crystal & space group & system & functional & remark & energy of formation [eV] \\
\hline
Pd₃In & P6₃/mmc & neutral V_Pd, Pd-rich environment, 24 atoms per supercell & rVV10 & doubtful: it includes the strain energy of another functional's geometry & 0.70 \\
Sc₄IrCu₂In & R3̄m & neutral V_Ir, 32-atom supercell, elemental reference states & PET-OMat-S (machine-learned potential) & - & 2.90 \\
Cr₃HfTi₂N₆ & P3m1 & neutral V_Cr (site 1 of 3), 48-atom supercell, elemental reference states & r2SCAN+rVV10 & doubtful: it includes the strain energy of another functional's geometry & 1.27 \\
HfZr₂NbTe₈ & P1̄ & neutral Te_Zr, 24-atom supercell, elemental reference states & rVV10 & - & 3.61 \\
SnGe7Se7Te & Pm & neutral Ge-on-Se antisite (site 2 of 7), 32-atom cell, from the pure elements & rVV10 & - & 1.99 \\
Ca₃La₅Se₈ & R3̄m & neutral V_Se (next to 3 Ca and 3 La), 32-atom supercell, elemental reference states & PET-MAD-S 1.6 (machine-learned potential) & - & 4.85 \\
Sn₂BiSb₃Te₈ & Cm & neutral V_Te (site 6 of 8), 42-atom supercell, elemental reference states & r2SCAN+rVV10 & - & 1.68 \\
Mn₂FePd₃Ni₆ & Amm2 & neutral V_Mn (next to 7 Ni and 5 Pd), 24-atom supercell, elemental reference states & MACE-MPA-0 (machine-learned potential) & - & 1.83 \\
Pt2Ni6Ge3Si5 & Pm & neutral B interstitial, 32-atom cell, from the pure elements & DFT-HSE06 & doubtful: it includes the strain energy of another functional's geometry & 1.99 \\
MgHf₄InN₂ & P6̄m2 & neutral Hf_In, 32-atom supercell, elemental reference states & DFT-r2SCAN & - & 0.80 \\
Sn₅Ge₅Si₂ & Cm & neutral Si_Ge (next to 2 Ge and 2 Sn), 36-atom supercell, elemental reference states & DFT-HSE06 & doubtful: it includes the strain energy of another functional's geometry & 0.12 \\
Ta₂PtAl₃ & R3̄m & neutral V_Ta, 24-atom supercell, elemental reference states & DFT-PBEsol & - & 3.58 \\
MnPd₆Al & P4/mmm & neutral V_Pd (next to 4 Mn and 8 Pd), 32-atom supercell, elemental reference states & r2SCAN+rVV10 & doubtful: it includes the strain energy of another functional's geometry & 1.88 \\
VRuFePt & Pmmm & neutral Vac_V, 32-atom supercell, elemental reference states & DFT-PBEsol & doubtful & 3.31 \\
theta-aluminum oxide & - & neutral V_O (site 1 of 3), O-rich environment, 30 atoms per supercell & MACE-MPA-0 (machine-learned potential) & - & 7.11 \\
BaFeSi₃ & I4mm & neutral V_Si (5-fold site), 25-atom supercell, elemental reference states & vdW-DF2 & doubtful: it includes the strain energy of another functional's geometry & -0.17 \\
Heusler ZrAu2In & Fm-3m & neutral Au-on-Zr antisite, 32-atom cell, from the pure elements & DFT-PBEsol & - & 2.10 \\
bismuth(III) sulfide & P1̄ & neutral V_S (6-fold site), Bi-rich environment, 30 atoms per supercell & MACE-MPA-0 (machine-learned potential) & - & 1.27 \\
Na₂NiO₂ & Cmc2₁ & neutral V_Ni, 30-atom supercell, elemental reference states & DFT-HSE06 & doubtful: it includes the strain energy of another functional's geometry & 4.36 \\
ScIr₂NiB & P4/mmm & neutral Ni_Sc, 30-atom supercell, elemental reference states & PET-OMat-S (machine-learned potential) & - & 4.21 \\
ZnBi₂O₆ & P3̄1m & neutral V_O, 27-atom supercell, elemental reference states & DFT-r2SCAN & - & 0.64 \\
Zr₅Si₂As & Fmmm & neutral Siᵢ, 32-atom supercell, elemental reference states & DFT (LDA) & doubtful: it includes the strain energy of another functional's geometry & 1.35 \\
ZrNb₃CN₃ & P3m1 & neutral V_C, 32-atom supercell, elemental reference states & DFT-PBEsol & - & 1.44 \\
InAlSe2 & R3m & neutral Se vacancy (site 2 of 2), 28-atom cell, from the pure elements & DFT-r2SCAN & - & 2.23 \\
MgCd₄HgS₆ & Cm & neutral Hg_Cd (site 2 of 4), 36-atom supercell, elemental reference states & DFT-HSE06 & - & 1.09 \\
TaNb2AsP2 & Imm2 & neutral As interstitial, 48-atom cell, from the pure elements & DFT-HSE06 & doubtful: it includes the strain energy of another functional's geometry & 4.58 \\
iron tetrachloride & Cmmm & neutral Fe_Cl (1-fold site), Cl-rich environment, 30 atoms per supercell & rVV10 & doubtful & 4.85 \\
Bi₂Sb₄Te₉ & P3m1 & neutral V_Te (site 3 of 9), 45-atom supercell, elemental reference states & PET-MAD-S 1.6+D3(BJ) (machine-learned potential) & - & 1.87 \\
YGeBi & Cmcm & neutral Y vacancy, 30-atom cell, from the pure elements & DFT (LDA) & doubtful: it includes the strain energy of another functional's geometry & 3.62 \\
CaMg₅Y₄ & P4/mmm & neutral V_Y (8-fold site), 40-atom supercell, elemental reference states & MACE-MPA-0 (machine-learned potential) & - & 1.55 \\
Ru₂RhAl₃ & P4/mmm & neutral V_Al (next to 8 Ru), 24-atom supercell, elemental reference states & DFT-HSE06 & doubtful: it includes the strain energy of another functional's geometry & 5.72 \\
LaSnBi₂ & P4/mmm & neutral Biᵢ, 32-atom supercell, elemental reference states & WC & doubtful: it includes the strain energy of another functional's geometry & 1.50 \\